First-principles data

| crystal | space group | case | method | result |
|---|---|---|---|---|
| SnGaSbS4 | - | sheet | r2SCAN | average nearest-neighbour interatomic distance 2.644 Å; height difference Δz between the highest and lowest atoms 9.534 Å; lattice parameter along the a axis 3.805 Å; mean distance d_avg of the 6 nearest atoms from the Ga site 2.589 Å |
| Ti2TaRu3 | Cmmm | - | PBEsol | maximum first-shell Ru–neighbour separation r_max 2.682 Å |